At the GGA-PBEsol level, the strontium scandium rhenium oxide Sr₂ScReO₆ in #225 (+2.25% biaxial strain in the (001) plane) shows a mass per unit volume of 6.368 g cm⁻³, an average distance from each atom to its closest neighbor of 2.131 Å, a shortest center-to-vertex distance in the O coordination polyhedron of 1.916 Å, a longest O bond length in the first coordination shell of 2.111 Å and an εzz (z normal to the (001) plane) of -1.061 %.